Computed values

SrInAsO (P63mc), at 600 K | r2SCAN meta-GGA | cutoff frequency for 50% of the phonon heat transport 52 cm⁻¹ | cutoff frequency for 90% of the phonon heat transport 124 cm⁻¹
AlBaNaS3 (Pnma), at 300 K | r2SCAN meta-GGA | frequency below which phonons contribute 50% of κL in 100 nm grains 39 cm⁻¹ | frequency below which phonons contribute 90% of κL in 100 nm grains 229 cm⁻¹